Computed values

With r2SCAN+U, we obtain for K2Co2PtO6 (space group C2/m) an electron density of states mass of 4.9 m_e, an effective density of conduction states at 300 K of 2.7e+20 per cm³, a distance to the next conduction band of 0.05 eV, a hole mass of 3.7 m_e, a hole density of states mass of 11 m_e and an effective density of valence states at 300 K of 9.1e+20 per cm³.
Calculations on ZnPdP2O7 (space group Imma) with r2SCAN meta-GGA yield an electron density of states mass of 4.8 m_e, an effective density of conduction states at 300 K of 2.6e+20 per cm³, a distance to the next conduction band of 0.34 eV, a hole mass of 0.85 m_e, a hole density of states mass of 3.0 m_e and an effective density of valence states at 300 K of 1.3e+20 per cm³.
With r2SCAN+rVV10, we obtain for C₁₃H₁₀Cl₂N₂O (space group P1̄) an electron density of states mass of 11 m_e, an effective density of conduction states at 300 K of 9.1e+20 per cm³, a distance to the next conduction band of 0.27 eV, a hole mass of 9.5 m_e, a hole density of states mass of 11 m_e and an effective density of valence states at 300 K of 8.6e+20 per cm³.
With r2SCAN meta-GGA, we obtain for Ho₂Li₃S₆Sm (space group C2/m) an electron density of states mass of 1.2 m_e, an effective density of conduction states at 300 K of 3.2e+19 per cm³, a distance to the next conduction band of 0.61 eV, a hole mass of 0.96 m_e, a hole density of states mass of 2.7 m_e and an effective density of valence states at 300 K of 1.1e+20 per cm³.
Calculations on Br₆Cs₂GaY (space group P2₁/c) with r2SCAN+rVV10 yield an electron density of states mass of 1.2 m_e, an effective density of conduction states at 300 K of 3.5e+19 per cm³, a distance to the next conduction band of 0.00 eV, a hole mass of 0.83 m_e, a hole density of states mass of 1.5 m_e and an effective density of valence states at 300 K of 4.7e+19 per cm³.
With r2SCAN+U, we obtain for AlCrF₆Ga (space group C2) an electron density of states mass of 10 m_e, an effective density of conduction states at 300 K of 7.9e+20 per cm³, a distance to the next conduction band of its spin of 0.73 eV, a distance to the conduction bottom of the other spin of 0.71 eV, a hole mass of 32 m_e and a hole density of states mass of 14 m_e.
With r2SCAN meta-GGA, we obtain for Gd2Ge2O7 (space group Fd-3m) an electron density of states mass of 0.33 m_e, an effective density of conduction states at 300 K of 4.8e+18 per cm³, a distance to the next conduction band of its spin of 1.13 eV, a hole mass of 1.8 m_e, a hole density of states mass of 2.9 m_e and an effective density of valence states at 300 K of 1.2e+20 per cm³.
Calculations on Pa3PuN7 (space group Cmcm) with r2SCAN meta-GGA yield an electron density of states mass of 2.6 m_e, an effective density of conduction states at 300 K of 1e+20 per cm³, a distance to the next conduction band of its spin of 0.23 eV, a hole mass of 3.7 m_e, a hole density of states mass of 5.5 m_e and an effective density of valence states at 300 K of 3.2e+20 per cm³.
Calculations on RbHoS2 (space group R-3m) with r2SCAN+rVV10 yield an electron density of states mass of 1.3 m_e, an effective density of conduction states at 300 K of 3.8e+19 per cm³, a distance to the next conduction band of 2.68 eV, a hole mass of 0.85 m_e, a hole density of states mass of 1.7 m_e and an effective density of valence states at 300 K of 5.8e+19 per cm³.
Calculations on BRbS₃ (space group P2₁/c) with r2SCAN meta-GGA yield an electron density of states mass of 3.6 m_e, an effective density of conduction states at 300 K of 1.7e+20 per cm³, a distance to the next conduction band of 0.00 eV, a hole mass of 2.0 m_e, a hole density of states mass of 2.8 m_e and an effective density of valence states at 300 K of 1.2e+20 per cm³.
With r2SCAN meta-GGA, we obtain for MgRuNbO6 (space group P42nm) an electron density of states mass of 3.5 m_e, an effective density of conduction states at 300 K of 1.7e+20 per cm³, a distance to the next conduction band of its spin of 0.00 eV, a hole mass of 3.4 m_e, a hole density of states mass of 7.6 m_e and an effective density of valence states at 300 K of 5.2e+20 per cm³.
With r2SCAN+rVV10, we obtain for C₇H₇BrSe (space group Pna2₁) an electron density of states mass of 3.8 m_e, an effective density of conduction states at 300 K of 1.9e+20 per cm³, a distance to the next conduction band of 0.00 eV, a hole mass of 6.2 m_e, a hole density of states mass of 7.8 m_e and an effective density of valence states at 300 K of 5.4e+20 per cm³.